amorphous Ge29Si24Sb16Te31; r2SCAN+rVV10 (remark: a learned potential made the glass); mass density (ρ): 4.99 g/cm^3